Simulation summary

- Ti (titanium) (space group Im-3m), under 3 GPa pressure: DFT-LDA density of states within about 0.2 eV of the Fermi level 2.192 states/eV per atom, mean Fermi velocity 3.093 10⁵ m/s
- L12 Fe3Ga (space group Pm-3m): GGA-PBEsol (remark: doubtful) density of states within about 0.2 eV of the Fermi level 0.452 states/eV per atom, spin polarisation near the Fermi level -26.28 %
- Mo3 N4 Ti1 (space group P2/m): r2SCAN+rVV10 density of states within about 0.2 eV of the Fermi level 0.430 states/eV per atom
- Mo2 Nb1 Ta1 W2 (space group Amm2), under uniaxial strain of +2% in the [010] direction: GGA-PBE density of states within about 0.2 eV of the Fermi level 0.497 states/eV per atom
- Ga1 In3 (space group Cmmm), -4.5% biaxial strain parallel to (100), zero out-of-plane strain: GGA-PBE density of states within about 0.2 eV of the Fermi level 0.392 states/eV per atom
- Mn3CuAu2Sn2 (space group Amm2), -1% uniaxial strain along [100]: GGA-PBE density of states within about 0.2 eV of the Fermi level 0.712 states/eV per atom, spin polarisation near the Fermi level -33.10 %, largest spin moment on one atom 3.332 μB, energy relative to the unstrained cell 0.206 meV/atom, uniaxial stress, positive in tension -0.726 GPa
- Pt2 Sb2 Y1 (space group I4/mmm): AM05 density of states within about 0.2 eV of the Fermi level 0.349 states/eV per atom
- Ba1 Cu3 O4 (space group Cmmm), ε_biax = +3% in the (001) plane: DFT-LDA density of states within about 0.2 eV of the Fermi level 0.401 states/eV per atom, mean in-plane stress, positive in tension 10.33 GPa
- Bi2 O6 Pb1 Sn1 (space group P4/mmm): GGA-PBE density of states within about 0.2 eV of the Fermi level 0.161 states/eV per atom
- Bi1 Nb2 S4 Sb1 (space group P-3m1): GGA-PBEsol density of states within about 0.2 eV of the Fermi level 0.242 states/eV per atom
- C1 Ge1 Si1 Sn1 (space group Pm), ε_biax = -1.5% in the (010) plane: LAK density of states within about 0.2 eV of the Fermi level 0.291 states/eV per atom
- In2 Ni3 S2 (space group R-3m): WC density of states within about 0.2 eV of the Fermi level 0.462 states/eV per atom
- Au1 Pd2 (space group Immm): GGA-PBEsol density of states within about 0.2 eV of the Fermi level 1.322 states/eV per atom
- B1 cadmium monoxide, under 6 GPa pressure: WC (remark: doubtful) density of states within about 0.2 eV of the Fermi level 0.038 states/eV per atom
- Se4 Sn1 W1 (space group P-6m2), ε_biax = -1.2% in the (0001) plane: DFT-LDA density of states within about 0.2 eV of the Fermi level 0.392 states/eV per atom, energy relative to the unstrained cell 3.149 meV/atom, mean in-plane stress, positive in tension -1.761 GPa
- Fe2 Ni1 (space group I4/mmm): GGA-PBE density of states within about 0.2 eV of the Fermi level 0.805 states/eV per atom, mean Fermi velocity 3.582 10⁵ m/s, spin polarisation near the Fermi level -40.16 %, largest spin moment on one atom 2.545 μB
- As3 S1 Se2 (space group P-3m1), under 5 GPa pressure: r2SCAN meta-GGA density of states within about 0.2 eV of the Fermi level 0.457 states/eV per atom
- CaIn2Si2 (space group P4mm): GGA-PBE (remark: doubtful) density of states within about 0.2 eV of the Fermi level 0.137 states/eV per atom
- Ge2 Hf1 Ti1 (space group Pmma), ε_biax = +1.5% in the (001) plane: optB88-vdW density of states within about 0.2 eV of the Fermi level 0.473 states/eV per atom, energy relative to the unstrained cell 6.230 meV/atom, mean in-plane stress, positive in tension 3.660 GPa
- Nb1 W6 (space group Fmmm): GGA-PBEsol (remark: doubtful: the k-mesh, or the interpolation on it, may be too coarse) density of states within about 0.2 eV of the Fermi level 0.399 states/eV per atom
- Ag1 Ni2 Sn1 (space group Fm-3m), under uniaxial strain of -1.5% in the [111] direction: GGA-PBEsol density of states within about 0.2 eV of the Fermi level 0.547 states/eV per atom, mean Fermi velocity 6.325 10⁵ m/s, energy relative to the unstrained cell 2.292 meV/atom, uniaxial stress, positive in tension -3.494 GPa
- Cu1 O2 Zn1 (space group R3m): r2SCAN meta-GGA density of states within about 0.2 eV of the Fermi level 0.617 states/eV per atom, mean Fermi velocity 2.434 10⁵ m/s
- Ga1 In1 N1 Sb1 (space group R3m), ε_biax = +2% in the (0001) plane: r2SCAN+D3(BJ) density of states within about 0.2 eV of the Fermi level 0.148 states/eV per atom
- Pt5 Si1 Tl1 (space group P4/mmm): GGA-PBE density of states within about 0.2 eV of the Fermi level 0.455 states/eV per atom
- Ga1 Si1 (space group I-4m2): PBEsol+SOC density of states within about 0.2 eV of the Fermi level 0.450 states/eV per atom, mean Fermi velocity 11.25 10⁵ m/s
- BiO2 (space group P42/mnm), at 4 GPa: DFT-LDA density of states within about 0.2 eV of the Fermi level 0.358 states/eV per atom
- Hf1 Ni1 Si4 Ti2 (space group P4/mmm): GGA-PBEsol density of states within about 0.2 eV of the Fermi level 0.576 states/eV per atom
- In1 Li1 (space group Fd-3m): r2SCAN meta-GGA density of states within about 0.2 eV of the Fermi level 0.171 states/eV per atom, mean Fermi velocity 5.580 10⁵ m/s
- Li1 Ru1 Y2 (space group Fm-3m): PBE+SOC density of states within about 0.2 eV of the Fermi level 0.634 states/eV per atom, mean Fermi velocity 4.484 10⁵ m/s
- In3 Mg1 (space group Pm-3m): r2SCAN+D3(BJ) density of states within about 0.2 eV of the Fermi level 0.350 states/eV per atom
- Mo1 O2 Pb1 S1 (space group P4/mmm): GGA-PBE density of states within about 0.2 eV of the Fermi level 0.538 states/eV per atom
- alpha-manganous sulfide (space group Fm-3m), under 3 GPa pressure: r2SCAN+rVV10 (remark: not the ground state) density of states within about 0.2 eV of the Fermi level 0.229 states/eV per atom, mean Fermi velocity 4.150 10⁵ m/s, spin polarisation near the Fermi level 35.89 %, largest spin moment on one atom 4.443 μB [observed: MnS (α, Fm-3m) at ambient pressure: ordered moment = 5 μB (for Mn, 4.2 K)]